Relaxed structures from a DFT study of these cases:
- bis(ethylcyclopentadienyl)ruthenium adsorbed on a full inhibitor layer of p-toluidine (bound by toluidine → C7H8N* + ½ H2; 5.6 per nm²) on bare TiN(100)
- the reaction Ru(EtCp)2 → C14H17Ru* + H* (by C-H scission, on the surface's metal atoms; Ru(EtCp)2 = bis(ethylcyclopentadienyl)ruthenium) at a full inhibitor layer of p-toluidine (bound by toluidine → C7H8N* + ½ H2; 5.6 per nm²) on bare TiN(100)
- the reaction [C7H8N]* + Ru(EtCp)2 → EtCp* + [C7H8N]Ru(EtCp) (Ru(EtCp)2 = bis(ethylcyclopentadienyl)ruthenium) at a full inhibitor layer of p-toluidine (bound by toluidine → C7H8N* + ½ H2; 5.6 per nm²) on bare TiN(100)
- bis(ethylcyclopentadienyl)ruthenium adsorbed on a full inhibitor layer of p-toluidine (bound by toluidine → C7H8N* + ½ H2; 5.6 per nm²), less one molecule per cell, on bare TiN(100)
- the reaction Ru(EtCp)2 → C14H17Ru* + H* (by C-H scission, on the surface's metal atoms; Ru(EtCp)2 = bis(ethylcyclopentadienyl)ruthenium) at a full inhibitor layer of p-toluidine (bound by toluidine → C7H8N* + ½ H2; 5.6 per nm²), less one molecule per cell, on bare TiN(100)
- the reaction [C7H8N]* + Ru(EtCp)2 → EtCp* + [C7H8N]Ru(EtCp) (Ru(EtCp)2 = bis(ethylcyclopentadienyl)ruthenium) at a full inhibitor layer of p-toluidine (bound by toluidine → C7H8N* + ½ H2; 5.6 per nm²), less one molecule per cell, on bare TiN(100)

They can include metastable forms and reference structures, such as a clean host or a free molecule. Learned potentials proposed many of the starting structures, and made any amorphous part.

A slab (C77H90N89RuTi80), relaxed in r2SCAN+rVV10 with the first 80 atoms held:
337
Lattice="13.3585 0 0 0 13.3585 0 0 0 32.5" pbc="T T F"
N 0 0 6
N 6.679 0 6
Ti 4.676 0.668 6
Ti 11.355 0.668 6
N 2.672 1.336 6
N 9.351 1.336 6
Ti 0.668 2.004 6
Ti 7.347 2.004 6
N 5.343 2.672 6
N 12.023 2.672 6
Ti 3.34 3.34 6
Ti 10.019 3.34 6
N 1.336 4.008 6
N 8.015 4.008 6
Ti 6.011 4.676 6
Ti 12.691 4.676 6
N 4.008 5.343 6
N 10.687 5.343 6
Ti 2.004 6.011 6
Ti 8.683 6.011 6
N 0 6.679 6
N 6.679 6.679 6
Ti 4.676 7.347 6
Ti 11.355 7.347 6
N 2.672 8.015 6
N 9.351 8.015 6
Ti 0.668 8.683 6
Ti 7.347 8.683 6
N 5.343 9.351 6
N 12.023 9.351 6
Ti 3.34 10.019 6
Ti 10.019 10.019 6
N 1.336 10.687 6
N 8.015 10.687 6
Ti 6.011 11.355 6
Ti 12.691 11.355 6
N 4.008 12.023 6
N 10.687 12.023 6
Ti 2.004 12.691 6
Ti 8.683 12.691 6
Ti 0 0 8.112
Ti 6.679 0 8.112
N 4.676 0.668 8.112
N 11.355 0.668 8.112
Ti 2.672 1.336 8.112
Ti 9.351 1.336 8.112
N 0.668 2.004 8.112
N 7.347 2.004 8.112
Ti 5.343 2.672 8.112
Ti 12.023 2.672 8.112
N 3.34 3.34 8.112
N 10.019 3.34 8.112
Ti 1.336 4.008 8.112
Ti 8.015 4.008 8.112
N 6.011 4.676 8.112
N 12.691 4.676 8.112
Ti 4.008 5.343 8.112
Ti 10.687 5.343 8.112
N 2.004 6.011 8.112
N 8.683 6.011 8.112
Ti 0 6.679 8.112
Ti 6.679 6.679 8.112
N 4.676 7.347 8.112
N 11.355 7.347 8.112
Ti 2.672 8.015 8.112
Ti 9.351 8.015 8.112
N 0.668 8.683 8.112
N 7.347 8.683 8.112
Ti 5.343 9.351 8.112
Ti 12.023 9.351 8.112
N 3.34 10.019 8.112
N 10.019 10.019 8.112
Ti 1.336 10.687 8.112
Ti 8.015 10.687 8.112
N 6.011 11.355 8.112
N 12.691 11.355 8.112
Ti 4.008 12.023 8.112
Ti 10.687 12.023 8.112
N 2.004 12.691 8.112
N 8.683 12.691 8.112
Ti 11.348 0.65 10.246
Ti 4.68 0.669 10.236
N 9.35 1.337 10.243
Ti 0.66 2.004 10.228
Ti 7.351 2.023 10.236
N 5.342 2.673 10.238
Ti 3.337 3.328 10.24
Ti 10.037 3.331 10.237
N 1.338 4.006 10.238
Ti 5.996 4.679 10.226
Ti 12.693 4.671 10.226
N 10.689 5.342 10.236
Ti 2.008 6.011 10.241
Ti 8.67 5.966 10.221
N 6.679 6.679 10.228
Ti 11.394 7.338 10.213
Ti 4.677 7.352 10.228
N 2.672 8.017 10.239
N 9.353 8.012 10.242
Ti 0.669 8.687 10.24
Ti 7.312 8.692 10.214
N 12.024 9.351 10.237
Ti 3.338 10.02 10.234
Ti 10.037 10.054 10.22
N 8.016 10.687 10.234
Ti 12.705 11.346 10.244
Ti 6.008 11.355 10.233
N 4.006 12.026 10.237
Ti 2.004 12.698 10.231
Ti 8.668 12.699 10.225
N 13.356 13.356 10.24
N 6.676 0.006 10.254
N 2.672 1.336 10.257
N 12.021 2.665 10.256
N 8.017 4.001 10.256
N 4.003 5.343 10.258
N 0.011 6.677 10.256
N 5.338 9.356 10.253
N 1.338 10.687 10.26
N 10.687 12.026 10.264
Ti 9.356 1.339 12.239
Ti 5.338 2.669 12.234
Ti 1.346 4.006 12.229
Ti 10.693 5.338 12.228
Ti 6.68 6.689 12.22
Ti 2.675 8.014 12.236
Ti 9.36 8.012 12.205
Ti 12.03 9.344 12.236
Ti 8.007 10.675 12.22
Ti 4.013 12.024 12.229
Ti 13.345 13.348 12.233
N 4.681 0.667 12.335
N 0.656 2.007 12.295
N 7.348 2.03 12.325
N 6.004 4.684 12.292
N 12.694 4.681 12.299
N 2.025 6.002 12.35
N 8.694 6.006 12.327
N 4.68 7.371 12.302
N 11.338 7.355 12.327
N 0.669 8.672 12.339
N 7.368 8.674 12.338
N 3.334 10.025 12.322
N 10.016 9.993 12.33
N 6.01 11.347 12.332
N 2.003 12.702 12.308
N 8.664 12.699 12.295
N 11.345 0.644 12.357
N 3.334 3.324 12.354
N 10.039 3.335 12.35
N 12.704 11.346 12.358
Ti 6.684 0.027 12.535
Ti 8.004 4.031 12.547
Ti 4.031 5.368 12.543
Ti 13.33 6.683 12.531
Ti 10.639 12.003 12.541
Ti 2.641 1.333 12.568
Ti 12.036 2.689 12.559
Ti 5.346 9.364 12.564
Ti 1.348 10.706 12.58
H 7.926 6.712 14.292
N 6.824 0.094 14.476
N 2.432 1.161 14.517
H 5.014 2.142 14.539
N 12.292 2.68 14.497
N 7.856 4.041 14.525
N 4.348 5.464 14.483
N 13.196 6.537 14.48
H 2.308 7.231 14.549
H 12.58 9.18 14.544
N 5.335 9.28 14.513
N 1.583 10.737 14.527
N 10.328 11.747 14.492
H 2.185 3.848 14.637
H 4.693 11.909 14.595
H 10.176 1.066 14.7
H 13.029 2.016 14.73
H 10.522 4.716 14.715
H 10.37 10.759 14.725
H 12.934 12.539 14.703
H 2.443 0.176 14.779
H 5.127 4.867 14.756
H 0.031 5.583 14.783
H 5.509 8.319 14.807
H 2.367 10.135 14.775
H 7.485 12.745 14.793
H 7.79 3.098 14.905
C 7.77 6.351 15.301
C 5.508 1.902 15.481
C 7.739 4.964 15.538
C 2.857 7.116 15.481
C 12.439 8.635 15.478
C 9.962 0.521 15.617
C 6.41 0.831 15.558
C 2.216 1.933 15.64
C 2.076 3.329 15.587
C 11.873 3.309 15.648
C 3.917 6.2 15.563
C 12.803 7.283 15.562
C 5.108 10.056 15.63
C 4.729 11.405 15.558
C 0.051 12.279 15.646
C 10.017 12.474 15.619
C 10.949 4.361 15.651
C 1.087 11.331 15.669
H 7.828 8.329 16.105
C 7.758 7.27 16.339
H 4.389 3.384 16.533
H 1.521 8.405 16.524
H 11.876 10.412 16.52
C 5.11 2.583 16.623
C 2.37 7.742 16.618
C 12.082 9.354 16.611
H 4.188 13.177 16.607
C 1.915 4.074 16.745
H 1.816 5.149 16.67
C 4.468 12.137 16.702
H 12.121 0.195 16.77
C 6.86 0.476 16.839
C 9.771 1.229 16.793
H 9.721 2.311 16.755
C 10.548 4.949 16.839
H 9.904 5.816 16.803
C 4.494 6.007 16.831
C 12.813 6.708 16.846
C 12.917 12.824 16.822
C 2.154 1.337 16.913
H 13.121 2.114 16.913
C 12.377 2.897 16.892
C 7.634 4.565 16.887
H 5.331 5.331 16.918
H 13.117 5.674 16.944
C 5.243 9.503 16.913
H 9.746 10.745 16.878
C 1.6 10.978 16.931
C 9.781 11.83 16.851
H 7.504 12.97 16.929
H 2.22 0.259 16.987
H 5.527 8.463 16.998
H 2.418 10.272 16.982
H 7.627 3.506 17.115
C 7.666 6.868 17.67
C 5.591 2.245 17.886
C 7.581 5.493 17.912
C 2.906 7.502 17.885
C 12.066 8.766 17.875
C 9.668 0.588 18.029
C 6.479 1.173 17.965
C 1.893 3.482 18.008
C 3.991 6.631 17.958
C 12.455 7.43 17.963
C 4.571 11.574 17.977
C 9.653 12.553 18.026
C 2.013 2.095 18.062
C 11.94 3.465 18.072
C 10.997 4.489 18.078
C 4.982 10.246 18.051
C 1.078 11.509 18.096
C 0.053 12.451 18.072
H 8.005 8.846 18.427
C 7.662 7.871 18.78
H 6.873 0.868 18.929
H 4.788 3.977 18.872
H 7.504 5.139 18.937
H 4.458 6.433 18.921
H 12.487 6.948 18.935
H 11.255 10.493 18.872
H 1.975 1.589 19.023
H 12.359 3.117 19.012
H 1.29 8.382 18.988
H 5.095 9.781 19.027
H 1.491 11.191 19.049
H 9.505 12.025 18.962
C 5.171 2.986 19.118
H 1.032 5.14 19.07
C 2.355 8.176 19.103
C 11.722 9.539 19.112
H 12.815 0.792 19.239
H 8.948 2.271 19.153
C 1.718 4.307 19.246
H 10.174 6.117 19.218
H 6.659 8.021 19.195
C 4.227 12.358 19.206
H 3.203 12.74 19.151
C 9.538 1.363 19.305
H 2.852 9.137 19.281
C 12.881 13.063 19.332
H 4.876 13.23 19.314
C 10.525 5.094 19.366
H 6.872 11.31 19.458
H 4.372 2.456 19.648
H 2.666 4.745 19.574
H 8.303 7.556 19.607
H 11.872 12.709 19.562
H 10.516 1.681 19.679
H 12.618 9.758 19.704
H 6.006 3.097 19.815
H 9.693 4.522 19.792
H 11.046 8.968 19.757
H 2.497 7.561 19.995
H 9.063 0.763 20.085
H 1.329 3.705 20.07
H 11.321 5.105 20.114
H 4.324 11.745 20.105
H 0.163 12.829 20.186
H 8.909 9.824 20.417
C 7.349 11.431 20.419
C 8.429 10.645 20.928
H 4.617 8.76 21.101
H 6.523 6.944 21.221
H 6.283 13.19 21.305
C 7.048 12.434 21.39
H 11.478 11.156 21.553
H 8.758 7.844 21.931
C 5.052 9.066 22.041
H 8.667 6.086 22.152
C 8.799 11.15 22.214
C 6.757 7.109 22.276
Ru 6.719 10.469 22.275
C 8.264 7.044 22.487
C 7.94 12.261 22.492
H 3.835 10.859 22.612
C 11.257 11.388 22.596
C 6.123 8.393 22.711
H 11.171 12.473 22.683
H 6.279 6.288 22.824
C 4.633 10.17 22.843
H 10.074 9.617 22.951
C 9.961 10.701 23.037
H 12.103 11.062 23.204
H 7.972 12.867 23.386
H 8.526 7.166 23.54
C 6.363 9.097 23.934
C 5.446 10.189 24.017
H 9.765 10.913 24.092
H 7.098 8.836 24.68
H 5.369 10.893 24.83

A slab (C63H72N89Ti80), relaxed in r2SCAN+rVV10 with the first 80 atoms held:
304
Lattice="13.3585 0 0 0 13.3585 0 0 0 27.5" pbc="T T F"
N 0 0 6
N 6.679 0 6
Ti 4.676 0.668 6
Ti 11.355 0.668 6
N 2.672 1.336 6
N 9.351 1.336 6
Ti 0.668 2.004 6
Ti 7.347 2.004 6
N 5.343 2.672 6
N 12.023 2.672 6
Ti 3.34 3.34 6
Ti 10.019 3.34 6
N 1.336 4.008 6
N 8.015 4.008 6
Ti 6.011 4.676 6
Ti 12.691 4.676 6
N 4.008 5.343 6
N 10.687 5.343 6
Ti 2.004 6.011 6
Ti 8.683 6.011 6
N 0 6.679 6
N 6.679 6.679 6
Ti 4.676 7.347 6
Ti 11.355 7.347 6
N 2.672 8.015 6
N 9.351 8.015 6
Ti 0.668 8.683 6
Ti 7.347 8.683 6
N 5.343 9.351 6
N 12.023 9.351 6
Ti 3.34 10.019 6
Ti 10.019 10.019 6
N 1.336 10.687 6
N 8.015 10.687 6
Ti 6.011 11.355 6
Ti 12.691 11.355 6
N 4.008 12.023 6
N 10.687 12.023 6
Ti 2.004 12.691 6
Ti 8.683 12.691 6
Ti 0 0 8.112
Ti 6.679 0 8.112
N 4.676 0.668 8.112
N 11.355 0.668 8.112
Ti 2.672 1.336 8.112
Ti 9.351 1.336 8.112
N 0.668 2.004 8.112
N 7.347 2.004 8.112
Ti 5.343 2.672 8.112
Ti 12.023 2.672 8.112
N 3.34 3.34 8.112
N 10.019 3.34 8.112
Ti 1.336 4.008 8.112
Ti 8.015 4.008 8.112
N 6.011 4.676 8.112
N 12.691 4.676 8.112
Ti 4.008 5.343 8.112
Ti 10.687 5.343 8.112
N 2.004 6.011 8.112
N 8.683 6.011 8.112
Ti 0 6.679 8.112
Ti 6.679 6.679 8.112
N 4.676 7.347 8.112
N 11.355 7.347 8.112
Ti 2.672 8.015 8.112
Ti 9.351 8.015 8.112
N 0.668 8.683 8.112
N 7.347 8.683 8.112
Ti 5.343 9.351 8.112
Ti 12.023 9.351 8.112
N 3.34 10.019 8.112
N 10.019 10.019 8.112
Ti 1.336 10.687 8.112
Ti 8.015 10.687 8.112
N 6.011 11.355 8.112
N 12.691 11.355 8.112
Ti 4.008 12.023 8.112
Ti 10.687 12.023 8.112
N 2.004 12.691 8.112
N 8.683 12.691 8.112
Ti 11.348 0.649 10.247
Ti 4.68 0.668 10.235
N 9.35 1.337 10.243
Ti 0.66 2.003 10.227
Ti 7.351 2.022 10.236
N 5.342 2.673 10.237
Ti 3.337 3.328 10.239
Ti 10.037 3.331 10.236
N 1.338 4.006 10.237
Ti 5.997 4.678 10.224
Ti 12.693 4.671 10.226
N 10.689 5.342 10.236
Ti 2.008 6.011 10.241
Ti 8.671 5.967 10.222
N 6.679 6.679 10.229
Ti 11.394 7.338 10.214
Ti 4.677 7.353 10.228
N 2.672 8.017 10.239
N 9.352 8.012 10.243
Ti 0.669 8.688 10.241
Ti 7.312 8.693 10.214
N 12.024 9.351 10.237
Ti 3.339 10.019 10.234
Ti 10.037 10.054 10.221
N 8.016 10.687 10.234
Ti 12.705 11.345 10.245
Ti 6.009 11.354 10.234
N 4.006 12.025 10.237
Ti 2.003 12.697 10.231
Ti 8.667 12.698 10.225
N 13.356 13.356 10.241
N 6.676 0.005 10.254
N 2.671 1.336 10.257
N 12.021 2.665 10.256
N 8.018 4.001 10.255
N 4.004 5.344 10.257
N 0.011 6.677 10.255
N 5.338 9.357 10.253
N 1.338 10.687 10.261
N 10.687 12.026 10.265
Ti 9.356 1.338 12.238
Ti 5.339 2.669 12.232
Ti 1.346 4.005 12.229
Ti 10.693 5.339 12.228
Ti 6.681 6.689 12.22
Ti 2.676 8.013 12.237
Ti 9.359 8.011 12.207
Ti 12.03 9.343 12.238
Ti 8.006 10.676 12.221
Ti 4.014 12.024 12.228
Ti 13.345 13.348 12.233
N 4.681 0.667 12.334
N 0.655 2.006 12.294
N 7.348 2.03 12.322
N 10.039 3.335 12.348
N 6.005 4.684 12.289
N 12.694 4.681 12.3
N 2.025 6.001 12.348
N 8.692 6.008 12.335
N 4.681 7.372 12.301
N 11.338 7.354 12.327
N 0.67 8.671 12.338
N 7.368 8.674 12.339
N 3.335 10.024 12.323
N 10.015 9.993 12.33
N 6.01 11.347 12.335
N 2.003 12.702 12.309
N 8.663 12.699 12.297
N 11.344 0.643 12.358
N 3.334 3.324 12.352
N 12.704 11.345 12.36
Ti 6.683 0.028 12.539
Ti 8.006 4.033 12.543
Ti 4.032 5.366 12.537
Ti 13.331 6.681 12.529
Ti 10.638 12.002 12.543
Ti 2.641 1.334 12.563
Ti 12.035 2.689 12.558
Ti 5.345 9.363 12.569
Ti 1.35 10.705 12.582
H 7.953 6.716 14.373
N 6.815 0.108 14.479
N 2.433 1.173 14.512
H 5.005 2.161 14.527
N 12.289 2.675 14.495
N 7.863 4.028 14.517
N 4.356 5.465 14.475
N 13.198 6.54 14.479
H 2.314 7.229 14.52
H 12.597 9.186 14.511
N 5.343 9.276 14.519
N 1.595 10.734 14.531
N 10.321 11.74 14.496
H 2.175 3.862 14.617
H 4.64 11.889 14.615
H 10.193 1.055 14.71
H 13.025 2.009 14.725
H 10.517 4.709 14.725
H 10.352 10.75 14.724
H 12.932 12.513 14.693
H 2.447 0.19 14.781
H 5.131 4.868 14.756
H 0.033 5.59 14.792
H 5.522 8.315 14.809
H 2.38 10.133 14.779
H 7.469 12.756 14.804
H 7.789 3.077 14.874
C 7.797 6.316 15.369
C 12.435 8.65 15.446
C 5.492 1.92 15.472
C 3.922 6.211 15.547
C 2.865 7.129 15.452
C 9.962 0.511 15.624
C 6.394 0.85 15.556
C 2.213 1.951 15.629
C 2.066 3.346 15.569
C 11.875 3.303 15.648
C 7.753 4.923 15.555
C 12.798 7.298 15.55
C 5.142 10.053 15.64
C 4.737 11.393 15.578
C 0.061 12.279 15.638
C 10.003 12.464 15.623
C 10.951 4.355 15.657
C 1.105 11.34 15.67
H 7.855 8.261 16.253
C 7.776 7.194 16.445
H 4.368 3.404 16.515
H 1.533 8.44 16.475
H 11.856 10.436 16.46
C 5.083 2.6 16.611
H 1.803 5.171 16.642
C 2.379 7.775 16.579
C 12.064 9.381 16.567
H 4.198 13.159 16.643
H 12.118 0.192 16.748
C 1.903 4.097 16.723
C 4.508 12.126 16.73
C 6.837 0.498 16.841
C 9.768 1.218 16.799
H 9.737 2.301 16.764
C 10.557 4.94 16.849
H 9.907 5.803 16.82
C 4.494 6.029 16.819
C 12.804 6.743 16.843
C 12.927 12.836 16.807
C 2.157 1.361 16.905
H 13.128 2.103 16.904
C 12.385 2.888 16.889
C 7.642 4.472 16.887
H 5.329 5.349 16.917
C 5.333 9.507 16.923
H 9.696 10.736 16.876
C 1.633 11.018 16.934
C 9.742 11.82 16.85
H 7.478 12.992 16.934
H 2.232 0.285 16.984
H 13.115 5.712 16.958
H 5.627 8.47 17.001
H 2.458 10.321 16.993
H 7.634 3.405 17.072
C 7.659 6.74 17.758
C 2.909 7.545 17.849
C 12.037 8.811 17.837
C 5.548 2.257 17.879
C 7.576 5.358 17.946
C 3.988 6.666 17.936
C 12.438 7.479 17.948
C 9.64 0.576 18.033
C 6.436 1.188 17.965
C 2.008 2.124 18.049
C 1.883 3.51 17.989
C 4.684 11.577 17.999
C 9.603 12.542 18.026
C 11.958 3.457 18.072
C 11.017 4.482 18.085
C 5.117 10.255 18.065
C 1.12 11.572 18.093
C 0.08 12.497 18.059
H 7.929 8.69 18.627
H 11.442 10.635 18.793
H 6.809 0.878 18.935
H 4.747 3.993 18.858
H 4.446 6.474 18.904
H 12.473 7.013 18.928
C 7.605 7.69 18.917
H 1.337 8.565 18.893
H 1.967 1.621 19.012
H 12.385 3.11 19.009
H 7.487 4.964 18.954
H 1.005 5.162 19.048
H 5.273 9.791 19.036
H 1.552 11.287 19.048
H 9.433 12.006 18.956
H 3.979 13.336 19.013
H 8.906 2.263 19.14
C 5.118 2.999 19.108
C 2.363 8.236 19.06
C 11.645 9.598 19.051
H 12.732 0.836 19.164
C 1.706 4.341 19.222
H 10.208 6.114 19.225
C 4.413 12.363 19.246
C 9.506 1.364 19.3
H 6.585 7.78 19.305
H 2.956 9.123 19.307
C 12.903 13.125 19.31
C 10.558 5.092 19.374
H 2.65 4.796 19.538
H 10.752 9.178 19.525
H 4.31 2.475 19.629
H 11.941 12.692 19.603
H 10.483 1.696 19.665
H 8.232 7.347 19.744
H 5.946 3.1 19.815
H 9.729 4.524 19.812
H 12.44 9.591 19.804
H 5.331 12.537 19.815
H 2.38 7.578 19.933
H 3.724 11.83 19.908
H 9.041 0.772 20.091
H 1.335 3.739 20.055
H 11.362 5.104 20.114
H 0.236 12.996 20.144
